Rb4ClBr3 in Pm-3m, #221, +2.4% strain applied along the [110] axis | PBEsol+D3(BJ) | theoretical smallest direct gap 4.582 eV
Ga2Se2Te in I41md, +1.5% biaxial strain in the (100) plane | MS1 | theoretical smallest direct gap 1.954 eV
Mg2STe in P3m1, #156 | GLLB-SC | theoretical smallest direct gap 3.468 eV
Rb2NaLiZn2Se4 in C222 | GW (G₀W₀@PBEsol) | theoretical smallest direct gap 2.791 eV
Al2AsSb in P-4m2, #115 | SCAN+rVV10 | theoretical smallest direct gap 0.937 eV
ScInN2 (scandium indium nitride) in R-3m, #166 | HSEsol | theoretical smallest direct gap 2.616 eV
Na2SrGeCl6 in R3, #146 | evGW0@PBEsol | theoretical smallest direct gap 6.265 eV
Zn4SSe3 in P3m1, -1.5% biaxial strain in the (0001) plane | DFT (LDA) | theoretical smallest direct gap 1.298 eV